crystal & space group & system & method & result & experiment \\
\hline
Al$_6$P$_5$Sb & P3m1 & - & DFT-r2SCAN & enthalpy of formation -0.61 eV/atom & - \\
HgCd$_5$S$_3$Se$_3$ & P3m1 & - & DFT-HSE06 & calculated min. direct gap 1.208 eV & - \\
MgScRu & P-62m & - & DFT-PBEsol & enthalpy of formation -0.17 eV/atom & - \\
CsCl-type VRu & - & uniaxial strain ∥ [111]: +4.5%, transverse dimensions constant & optB88-vdW & near-Fermi-level density of states (DOS, window half-width ≈ 0.2 eV) 1.900 states/eV per atom; average v$_F$ 2.700 10⁵ m/s; elastic strain energy 29.64 meV/atom; uniaxial stress (tension positive) 13.80 GPa & - \\
HfIr2Ga & I4/mmm & -1.6% biaxial strain in the (001) plane & DFT-HSE06 & lowest zone-centre optic mode frequency (negative when imaginary) 127.7 cm-1 & - \\
ordered Sc$_{0.5}$Al$_{0.5}$N & R-3m & uniaxial [11-20] strain of -1.6% & DFT-PBEsol & elastic strain energy 3.379 meV/atom; uniaxial stress (tension positive) -6.879 GPa & - \\
LaY$_3$In$_4$S$_{12}$ & Pm & - & DFT-r2SCAN & CBM effective mass 0.78 m₀ & - \\
GeN$_2$ & Pa-3 & lattice fixed to that of SiN$_2$ & HSE12s & calculated min. direct gap 6.952 eV & - \\
Ta2WMo2 & I4mm & - & DFT-PBEsol & lowest zone-centre optic mode frequency (negative when imaginary) 92.60 cm-1; phonon contribution to the basal-plane electrical resistivity at room temperature 4.625 μΩ-cm; c-axis ρ$_e$-ph at room temperature 6.291 μΩ-cm; electron-phonon coupling constant λ 0.246; electron MFP at room temperature 17.48 nm & - \\
In3Ga3As4Bi2 & P3m1 & - & DFT-r2SCAN & average volume per atom 28.7 Å3/atom & - \\
Hf$_2$AlC & R-3m & - & r²SCAN+SOC & average volume per atom 16.5 Å3/atom & - \\
alpha-cobalt & P6$_3$/mmc & +1.5% [1-100]/[0001] shear strain & DFT (LDA) & magnetic moment per atom 1.61 μ_B/atom & unstrained Co (P63/mmc): saturation moment per atom 1.72 μB (extrapolated to 0 K) \\